DFT results

We ran r2SCAN on ZrS in P4/nmm and found that its density ρ is 5.68 g/cm^3, its cohesive energy is 5.99 eV per atom and its total density of states (TDOS) at EF is 0.667 per eV per atom.